DFT results

crystal	space group	case	functional	remark	result	experiment
La2LuScO6	P21/c	-	HSE06	-	highest zone-centre vibration of the computed cell 649.9 cm⁻¹; energy of mixing from LaLuO3 and LaScO3 in the Pnma structure 7.117 meV/atom	-
Pd3B	P6322	-	optB88-vdW	-	calculated band gap 0.00 eV	Pd3B (Pnma): band gap = 0 eV (metallic, no gap)
CsLaS2O8	P-3m1	-	PBEsol	-	static dielectric constant 7.9	-
PdPtTe10	P-1, no. 2	-	HSE06	doubtful: the cells may differ in a second way, such as a distortion that only some of them made, so their differences needn't come from the stated change	density of states within about 0.4 eV of the Fermi level 0.180 states/eV per atom	-
Ga3SbNAs3	Amm2	-	PET-MAD-S 1.6 (machine-learned potential)	-	shear modulus (Hill average) 23.15 GPa; Young's modulus (Hill average) 61.24 GPa; Poisson's ratio (Hill average) 0.323; longitudinal speed of sound in a polycrystal 3.959 km/s; transverse speed of sound in a polycrystal 2.026 km/s; elastic Debye temperature 245.1 K	-
MgCd2Te3	Cmc2_1, no. 36	-	TM	-	volume 34.0 Å³/atom	-
Ga7NAs6	R3	on the lattice of Al7NAs6	HISS	-	calculated smallest direct gap 1.586 eV	-
Sn2Ge7Si3	P3m1, no. 156	-	PBEsol	-	lowest optical phonon at the zone centre (negative if imaginary) 35.34 cm⁻¹	-
ScNbS4	P2/c, no. 13	-	MACE-MPA-0+D3(BJ) (machine-learned potential)	-	volume 20.0 Å³/atom	-
MgZn2Al2O6	R3m, no. 160	-	r2SCAN+D3(BJ)	-	hole mass (harmonic mean over directions) 1.215 m_e	-
SrC2-II	C2/c, no. 15	-	HSE06	-	calculated band gap 3.40 eV	-
LaAlCO	R-3m	-	SevenNet-l3i5+D3(BJ) (machine-learned potential)	-	lowest optical phonon at the zone centre (negative if imaginary) 77.34 cm⁻¹	-